Calculated properties

We ran HSEsol on the (010) surface of Pb5SSe2Te2 in C2/m (4.4 Å film) and found that its calculated lowest direct bandgap is 1.905 eV.
When a (311)-oriented surface of CaTl₃ in Pm-3m, no. 221 (5.7 Å film) is calculated with HSE06, the E_vac − EF is 3.4 eV.
When Ir₂BiSbSe₂ in P2₁, no. 4 is calculated with PET-MAD-S 1.6 (machine-learned potential), the cell volume per atom is 21 Å3/atom.
When a neutral H interstitial in ScGe2TaO8 in I-4m2 (24-atom cell, from the pure elements) is calculated with r²SCAN+rVV10, the ΔEf is 1.9 eV.
When Mg₂AgGaSe₃S in Cm, no. 8 is calculated with r2SCAN, the cell volume per atom is 25 Å3/atom.
We ran HSE06 on a (110)-oriented surface of HfV₂O₆ in C2/m, no. 12 (6.5 Å film) and found that its surface energy σ is 0.6 J m-2.
We ran PBEsol on Sn_Hf (next to 2 S and 4 Se) in a sheet of Hf₂Zr₃S₇Se₃ (1 in 4) (remark: doubtful: it relaxed to a cell whose proportions differ from the given one's by over 8%) and found that its electron affinity (EA) is 5.6 eV.
We ran PBEsol on a (010)-oriented surface of Ag₅BiTe₆ in C2/m, no. 12 (12.4 Å film) and found that its E_vac − EF is 4.8 eV.
When a neutral Ni vacancy in Ni2SnSb in P-6m2 (32-atom cell) is calculated with AM05, the average DOS within approximately ±0.4 eV of the Fermi level is 0.514 states/eV per atom.
We ran PBEsol on a (100)-oriented surface of SrRu₂SiP in I4mm, no. 107 (8.2 Å film) and found that its E_vac − EF is 4.0 eV.
We ran HSE06 on Sn_Al (next to 6 Rh and 2 Ru) in RuRh₅Al₆ in Immm, no. 71 (1 in 12) (remark: doubtful) and found that its ΔE_sub is 2.2 eV.
When the (101) surface of HfTa4Nb5 in P4/mmm (6.4 Å film) is calculated with HSE06 (remark: doubtful: it includes the strain energy of another functional's geometry), the surface energy σ is 2.5 J m-2.